First-principles data

## ZnBe2Se3 (space group Cc), N on Se's site, site 4a at 0.13 0.26 0.87, in the growth that favours it most
r²SCAN with HSE06 band edges results
E_form at the VBM (q = +1): 3.74 eV
E_form at the VBM (q = 0): 3.00 eV
E_form at the VBM (q = -1): 3.10 eV